ZrTaMo6 in Amm2 / PBEsol / bulk modulus B_0: 240 GPa
CsTiSe2 in C2/c / PET-OMat-S (machine-learned potential) / bulk modulus B_0: 11 GPa
In6Se5S in P3m1 / PET-OMAD-S+D3(BJ) (machine-learned potential) / bulk modulus B_0: 36 GPa
Fe6CoPd2Ni3 in P4mm / PET-OMat-S (machine-learned potential) / bulk modulus B_0: 151 GPa